Simulation summary

| Compound | Space group | System | Theory | Remark | Result |
|---|---|---|---|---|---|
| FrLi$_{2}$As | - | slab cut parallel to the (010) plane, ~14 Å thick, indexed on the ordered crystal's axes, outermost Li replaced by Na | PBEsol | - | ⟨d$_{NN}$⟩ 2.842 Å; height difference Δz between the highest and lowest atoms 13.75 Å; nearest-neighbor distance between a substituted site and the rest of the film 2.808 Å |
| Ir4Rh5 | I4/mmm | neutral O interstitial, 27-atom cell, Rh-rich | SCAN+rVV10 | doubtful: it includes the strain energy of another functional's geometry | defect formation enthalpy ΔH$_{f}$ 2.54 eV |
| BaCaAu$_{2}$As$_{2}$ | No. 164 | (11$\bar{2}$0) face, 8.9 Å thick | optB88-vdW | doubtful: it includes the strain energy of another functional's geometry | γ$_{surf}$ 0.85 J m-2 |
| HfTi$_{2}$Sb | No. 63 | (001) face, 3.9 Å thick | HSE06 | - | work function 4.01 eV |
| ZrPt$_{2}$Se$_{4}$Te$_{2}$ | No. 8 | ultrathin sheet, number of layers: 1 | HSE06+D3(BJ) | - | calculated energy gap 0.47 eV |
| Ru$_{3}$GeSi$_{2}$ | No. 123 | neutral Ru-on-Si antisite defect (RuSi), 24-atom simulation cell, with respect to the elemental phases | PET-OMAD-S (machine-learned potential) | - | defect formation enthalpy ΔH$_{f}$ 2.56 eV |
| Ca$_{2}$MnI$_{6}$ | No. 148 | ultrathin sheet, 2L | HISS | - | largest single-site spin moment (m$_{max}$) 4.753 μ_B |
| RhCo | P-3m1 | (10-10) surface, 6.8 Å film | SevenNet-0 (machine-learned potential) | - | γ$_{surf}$ 2.12 J m-2 |
| Co$_{3}$Si | No. 194 | Re atom occupying a Co lattice site (ReCo), 1 of 18 replaced | mBEEF | doubtful: it includes the strain energy of another functional's geometry | ΔE$_{sub}$ 0.70 eV |
| BaAgO$_{2}$ | No. 123 | - | WC | - | D(E) averaged from about 0.4 eV below to about 0.4 eV above E$_{F}$ 0.294 states/eV per atom |
| CsH$_{6}$AsC$_{2}$Se$_{2}$ | No. 15 | - | mBJ | - | calculated largest energy gap near the Fermi level 3.476 eV; calculated occupied-unoccupied gap 3.476 eV |
| TiMo3Se4Te4 | P3m1 | neutral Mo vacancy (site 2 of 3), 36-atom cell, from the pure elements | rVV10 | - | defect formation enthalpy ΔH$_{f}$ 3.29 eV |
| YFeC | P42/mmc | La substituting for Y, 1 in 8 | BLYP | doubtful: it includes the strain energy of another functional's geometry | ΔE$_{sub}$ 0.71 eV |
| Rb$_{2}$RhF$_{6}$ | No. 164 | (11$\bar{2}$0) face, 11.8 Å thick | PBEsol | - | D(E) averaged from about 0.2 eV below to about 0.2 eV above E$_{F}$ 0.835 states/eV per atom; near-E$_{F}$ spin polarization -97.31 %; largest single-site spin moment (m$_{max}$) 0.664 μ_B |
| Ti$_{2}$Ta$_{2}$Nb$_{2}$C$_{3}$ | No. 12 | (001) face, 21.7 Å thick | PBEsol | - | work function 4.53 eV |
| SrPtAs | No. 109 | Y atom occupying a Sr lattice site (YSr), 1 of 10 replaced | PBEsol | - | D(E) averaged from about 0.4 eV below to about 0.4 eV above E$_{F}$ 0.386 states/eV per atom |
| BeZnSeTe | No. 156 | - | HSE06 | - | calculated energy gap 2.40 eV |
| MgHfBi | No. 129 | (100) face, 4.3 Å thick | vdW-DF3-opt1 | - | D(E) averaged from about 0.2 eV below to about 0.2 eV above E$_{F}$ 1.391 states/eV per atom |
| La$_{2}$Pd$_{2}$Sn | - | slab cut parallel to the (100) plane, ~12 Å thick, indexed on the ordered crystal's axes, outermost La replaced by Y | HSE06 | - | calculated energy gap 0.00 eV |
| VMo3Ge5Si3 | Pm | neutral V-on-Mo antisite (site 1 of 3), 24-atom cell | OFR2 | - | D(E) averaged from about 0.4 eV below to about 0.4 eV above E$_{F}$ 0.364 states/eV per atom |
| Mg5Rh6Bi | Cmmm | - | PET-OMAD-S (machine-learned potential) | - | heat of formation -0.43 eV/atom |
| CrPd$_{14}$Ga | No. 123 | neutral vacancy on the Pd sublattice (VPd) (site 3 of 5), 32-atom simulation cell, with respect to the elemental phases | r2SCAN+rVV10 | - | defect formation enthalpy ΔH$_{f}$ 1.64 eV |
| Mg$_{5}$Ni$_{3}$O$_{8}$ | No. 166 | neutral vacancy on the Mg sublattice (VMg) (site 2 of 3), 32-atom host supercell | r2SCAN | doubtful: the moment doesn't fit the electron count, so bands are partly filled on this k-mesh | M$_{tot}$ per cell 11.88 μ_B; largest single-site spin moment (m$_{max}$) 1.598 μ_B |
| Na$_{2}$ThAs$_{2}$ | No. 164 | (10$\bar{1}$1) face, 17.2 Å thick | r2SCAN | - | ionization potential 4.50 eV |